DFT results

According to harmonic transition-state theory on rev-vdW-DF2, the reaction Ir(EtCp)* + H* → Ir* + EtCpH* on Ir(100) (EtCpH: 1-ethylcyclopentadiene) (remark: this method missed its lab check on barriers; only an estimate, as no saddle converged) has a log10 of the forward rate constant in s⁻¹ (200 °C, per site at unit coverages) of -19.0, a log10 of the forward rate constant in s⁻¹ (300 °C, per site at unit coverages) of -13.3, a log10 of the forward rate constant in s⁻¹ (400 °C, per site at unit coverages) of -9.2 and a log10 of the backward rate constant in s⁻¹ (300 °C, per site at unit coverages) of -5.5.